Calculated properties

When a neutral Se vacancy (next to 2 Al and 1 As) in AlAsSe3 (C2/m) (30-atom cell) is calculated with DFT (LDA), the computed maximum gap around the Fermi energy is 0.690 eV and the computed gap between the highest occupied and lowest unoccupied levels is 0.077 eV. When substitutional Ge on the P site (Ge_P) in Li1 Mn1 O5 P1 (P1̄) (1 in every 4 substituted) is calculated with r2SCAN+rVV10, the ΔE_sub is 4.20 eV. When the α-cesium perrhenate (001) surface (7.3 Å slab) is calculated with DFT (r2SCAN), the valence band maximum below the vacuum level is 7.60 eV. We ran HSE12s on the (110) surface of Ni7Zn3 (C2/m) (10.3 Å film) and found that its average DOS within approximately ±0.2 eV of the Fermi level is 0.229 states/eV per atom, its DOS spin polarization near EF is 15.63 % and its max. atomic spin moment ms is 1.020 μ_B. When Cd3 Pb1 Se4 (Cm) is calculated with DFT (r2SCAN), the Debye characteristic temperature from elastic data is 133.1 K. We ran DFT (LDA) on substitutional Pd on the Rh site (Pd_Rh) in Heusler LiRhGa₂ (1 in every 8 substituted) and found that its ΔE_sub is 0.05 eV. When At1 Na1 O6 Sr2 (Fm3̄m) is calculated with DFT-PBEsol (remark: doubtful), the harmonic mean of the directional hole effective masses is 1.346 m₀. We ran hybrid DFT (HSE06) on the Ag2 As2 Si1 (110) surface (I4̄2d) (12.0 Å slab) and found that its mean NN distance is 2.448 Å, its slab thickness between the outermost nuclei is 11.31 Å and its smallest interatomic separation is 2.282 Å. We ran GAM on Nb2 Pt2 S4 Se1 Te3 (P1) (remark: doubtful: it includes the strain energy of another functional's geometry) and found that its excess enthalpy over a mechanical mixture of Cm NbPtS₂Se₂ and Cm NbPtS₂Te₂ is -4.277 meV atom⁻¹. When TiMn2O6 (P-31m) is calculated with PET-OMat-S (machine-learned potential) (remark: not the ground state), the incompressibility is 207 GPa. When Al3 Pt1 Si2 Y3 (P6̄2m) is calculated with DFT (LDA) (remark: doubtful: it includes the strain energy of another functional's geometry), the E_form is -0.95 eV atom⁻¹. We ran HSEsol on neutral interstitial Se (Seᵢ) in Hf3 Se5 Sn2 Te5 (P1) (supercell of 30 atoms) and found that its average DOS within approximately ±0.4 eV of the Fermi level is 0.202 states/eV per atom. When B substituting for Ge in thortveitite-type In2Ge2O7 (C2/m) (1 in 6) is calculated with DFT (r2SCAN), the ΔE_sub is 0.92 eV. We ran HSE12 on the (11-20) surface of BaHfP2 (R-3m) (3.9 Å film) (remark: doubtful: this k-mesh is coarse for a metal) and found that its valence band maximum below the vacuum level is 4.32 eV. We ran hybrid DFT (HSE06) on substitutional Zn on the Al site (Zn_Al) (11-fold site) in Al8 Fe5 (I4̄3m) (1 in every 16 substituted) and found that its average DOS within approximately ±0.4 eV of the Fermi level is 0.293 states/eV per atom, its DOS spin polarization near EF is -15.43 %, its net spin magnetisation per cell is 21.47 μ_B and its max. atomic spin moment ms is 2.772 μ_B. When Cu1 Mn1 Te2 (P4̄m2) is calculated with LAK, the average DOS within approximately ±0.4 eV of the Fermi level is 0.436 states/eV per atom, the DOS spin polarization near EF is 69.54 % and the max. atomic spin moment ms is 4.224 μ_B. We ran r2SCAN+D4 on the Al2 Mg2 Zn3 (010) surface (C2/m) (10.2 Å slab) and found that its average DOS within approximately ±0.2 eV of the Fermi level is 0.415 states/eV per atom. When substitutional Pd on the Y site (Pd_Y) (site 1 of 2) in cubic yttrium oxide (1 in every 16 substituted) is calculated with DFT-PBEsol, the net spin magnetisation per cell is 1 μ_B and the max. atomic spin moment ms is 0.505 μ_B. When the Br2 Cl4 Os1 Rb2 (100) surface (I4/mmm) (10.7 Å slab) is calculated with DFT (LDA), the average DOS within approximately ±0.2 eV of the Fermi level is 0.692 states/eV per atom, the DOS spin polarization near EF is -98.78 % and the max. atomic spin moment ms is 1.301 μ_B. We ran DFT (LDA) on the As3 B5 Sb2 (100) surface (C2) (3.9 Å slab) (remark: doubtful) and found that its WF is 4.84 eV. When a neutral vacant Ca site (Va_Ca) (8-fold site) in As1 Ca2 H1 (Cmcm) (pure-element reservoirs, 32-atom supercell) is calculated with DFT (r2SCAN), the defect formation enthalpy ΔHf is 4.48 eV. When the (112̄0) facet of germanium carbide (GeC) (P6̄m2) (6.4 Å slab) is calculated with DFT (r2SCAN), the WF is 4.78 eV. When Ir16SiO31 (R3) is calculated with DFT-PBEsol, the average DOS within approximately ±0.4 eV of the Fermi level is 0.587 states/eV per atom. We ran MACE-MPA-0 (machine-learned potential) on substitutional C on the B site (C_B) (10-fold site) in B3 Mo5 (Fmmm) (1 in every 12 substituted) and found that its ΔE_sub is 1.86 eV.